Computed values

Crystal & Space group & Method & Bulk modulus [GPa] \\
\hline
SrBi$_{5}$O$_{9}$ & No. 1 & r2SCAN+rVV10 & 61 \\